Calculated properties

NiSi2 (111) [Fm-3m]/Bi2Te2Se (0001) [R-3m] interface by r2SCAN+rVV10 => closest atomic contact across the interface 2.92 angstrom, interface dipole potential 0.179 eV